Simulation summary

| formula | case | theory | remark | net GPC (Ru, 300 °C) [atoms/nm²] |
|---|---|---|---|---|
| EBCHDRu–purge–HCOOH–purge sequence for thermal ALD of Ru on a Ru(10-11) substrate | doses: 10 Pa for 2 s then 100 Pa for 10 s, with 5 s purges, PhEt: ethylbenzene, chd: 1,3-cyclohexadiene | a mean-field microkinetic model on optB88-vdW//rev-vdW-DF2 (worse than guessing on published processes) | this model missed its lab check; the model has no sink for the precursor's carbon, so any that stays limits growth; self-limited growth, with solid C favoured; not yet steady | 0.40 |